DFT results

We ran r2SCAN on tetragonal VPd2Au2 [I4/mmm, no. 139] and found that its V/N is 16 Å³/atom.
When a tin atom occupying an arsenic lattice site (Sn_As) (9-fold site) in monoclinic CsRb3Cu2As2 [Pm, no. 6] (25% Sn substitution) is calculated with TASK, the net spin magnetization integrated over the cell is 1 μB and the maximum site-projected spin moment is 0.171 μB.
We ran SevenNet-0 (machine-learned potential) on monoclinic Ti8AlGa5 [C2/m, no. 12] and found that its arithmetic mean of the Voigt and Reuss shear moduli is 43.42 GPa, its Young's modulus (Voigt–Reuss–Hill average) is 116.0 GPa, its ω_max(Γ) of the simulation cell is 382.9 1/cm, its ΔE_mix vs. P6/mmm Ti4Al3 and P6/mmm Ti4Ga3 is -5.634 meV per atom, its VRH Poisson's ratio is 0.336 and its isotropic aggregate V_P is 5.675 km s⁻¹.
We ran HSE06 on the (11-20) surface of NiBiTe [P3m1] (8.0 Å film) (remark: doubtful) and found that its density of states within about 0.2 eV of the Fermi energy is 0.244 states/eV per atom.
We ran HISS on the (100) orthorhombic InTaO4 surface [Cmmm, no. 65] (10.1 Å thick film) (remark: doubtful: it includes the strain energy of another functional's geometry) and found that its surface energy is 2.6 J m⁻².
When orthorhombic KVHFCl2 [Pmmm, no. 47] is calculated with PBEsol, the mass density is 2.684 g/cm3, the average nearest-neighbor distance is 2.228 Å, the mean interatomic distance between fluorine and its 2 nearest neighbouring atoms is 1.904 Å and the mean interatomic distance between hydrogen and its 2 nearest neighbouring atoms is 1.823 Å.
We ran optB88-vdW on the (100) monoclinic AuSnAs surface [C2, no. 5] (6.7 Å thick film) and found that its surface energy is 0.5 J m⁻².
We ran PBEsol on a phosphorus atom occupying a selenium lattice site (P_Se) in triclinic CdAl2S3Se [P1, no. 1] (site fraction 1/5) and found that its ΔE_sub is 2.1 eV.
When a phosphorus atom occupying a fluorine lattice site (P_F) in orthorhombic Sr5Pb3F [Fmmm, no. 69] (site fraction 1/4) is calculated with vdW-DF3-opt1 (remark: doubtful: it includes the strain energy of another functional's geometry), the ΔE_sub is 5.2 eV.
When monoclinic TiPt2CuAl2 [P2/m, no. 10] is calculated with r2SCAN, the density of states within about 0.4 eV of the Fermi energy is 0.413 states/eV per atom.
We ran HISS on the (010) orthorhombic PbN3Br surface [Pnma, no. 62] (6.3 Å thick film) and found that its electron affinity is 3.3 eV.
We ran PBEsol on a thin (001)-oriented layer of Sc2GaSn3 (approximately 8 Å thick, indexed in the ordered unit cell, with Ge on the outermost Sn sites) and found that its E_vac − E_F is 4.1 eV.
We ran PBEsol on a thin (010)-oriented layer of Mn2Ir (slab thickness of about 7 Å) (remark: not the ground state; doubtful) and found that its net spin moment is 1.1 μB per atom.
We ran PBEsol on the (110) monoclinic Sr2SiO4 surface [P21/m, no. 11] (7.7 Å thick film) and found that its electron affinity is 1.1 eV.
We ran r2SCAN-L on the (11-20) hexagonal CaZnPb surface [P63mc, no. 186] (11.8 Å thick film) and found that its E_vac − E_F is 3.6 eV.
When hexagonal Rb6HgS4 [P63mc, no. 186] is calculated with HSE06, the calculated largest eigenvalue gap in the neighborhood of the Fermi level is 2.509 eV and the calculated E_LUMO − E_HOMO is 2.509 eV.